Computed values

Mo3KTe3 (P6_3/m) / r2SCAN+DMFT at 600 K with a fixed double counting / magnetic-ion character at the poorer band edge in DMFT, set to 0 if gapless or if a wide band determines the gap: 0.00 %
Ge5Si11 (113) surface (P1) / r2SCAN (remark: may be polar) / E_surf: 1.51 J/m²
Sb2O5 (C2/c) / AFQMC on cohesion (against r2SCAN) / AFQMC correction to E_coh: -0.04 eV atom⁻¹
cubic perovskite CrSrO3 (Pm-3m), face: (0 0 1) / the study of a magnetic slab (r2SCAN) / surface enhancement of the magnetic moment of the most magnetic element: -0.31 μ_B
As2S5 (Fdd2) / r2SCAN+rVV10 / D_calc: 2.73 g cm⁻³ / energy relative to competing phases: 39 meV per atom / cohesion energy: 3.16 eV atom⁻¹
GaMn2C MAX phase / r2SCAN / D_calc: 7.05 g cm⁻³ / energy relative to competing phases: -15 meV per atom / cohesion energy: 4.40 eV atom⁻¹ / Fermi-level density of states: 0.39 per eV per atom [experiment: density = 6.96 g/cm³ (theoretical density from lattice parameters)]
ZnCo4Si3 (01-12) surface (R3) / r2SCAN / E_surf: 2.10 J/m²
Rh3Fe2LiO8 (R3m) / r2SCAN+U / B_0: 167 GPa
Sn6Zn3Ca2 (Cmcm) / HSE06 / calculated band-gap energy: 0.00 eV
ScLiCs2Cl6 (R-3m) / HSE06 / calculated band-gap energy: 5.42 eV
Rb3BAs2 (C2/c) / an optimally tuned hybrid with spin-orbit coupling / calculated band-gap energy: 2.64 eV
MgAg2GeS4 (Pmn2_1) / r2SCAN+rVV10 / mean atomic volume: 22.0 Å3/atom
RbSrI3 (Cmcm) / r2SCAN / net spin moment: 0.00 μB per atom
Cd3Te2Se (Cc) / r2SCAN+rVV10 / modulus of elasticity in shear: 14 GPa / Young modulus: 38 GPa
Mn5O8 (C2/m) / r2SCAN+U+rVV10 / modulus of elasticity in shear: 62 GPa / Young modulus: 165 GPa
Au4Bi2O5 (Pnna) / r2SCAN / ΔE_f: -0.54 eV atom⁻¹
MoCs2S4 (111) surface (Pnma) / r2SCAN+rVV10 / E_surf: 0.26 J/m²
Sn5InMn6Tm (P-6m2) / r2SCAN / ΔE_f: -0.19 eV atom⁻¹
Ga2Ti5C3 (R-3m) / r2SCAN / mean atomic volume: 12.9 Å3/atom
GaNiO3 (P-1) / spin-polarised G₀W₀@HSE06 / height of the lowest empty d state above the conduction band bottom from one-shot GW on top of HSE06: 0.00 eV
Ni3Ca2Li3N3 (P2/m), double counting: following, bands: r2scan, kelvin: 600 / r2SCAN+DMFT at 600 K, paramagnetic / PM-state E_gap (DMFT): 0.0 eV
PbLiCl3 (Cmcm) / HSE06 / calculated band-gap energy: 4.72 eV
MgNi3Si2 (P63/mmc) / r2SCAN / D_calc: 5.80 g cm⁻³ / energy relative to competing phases: 24 meV per atom / cohesion energy: 4.64 eV atom⁻¹ / Fermi-level density of states: 0.40 per eV per atom
Ag2BeSnS4 (I-4) / r2SCAN+rVV10 / D_calc: 4.68 g cm⁻³ / energy relative to competing phases: 18 meV per atom / cohesion energy: 3.79 eV atom⁻¹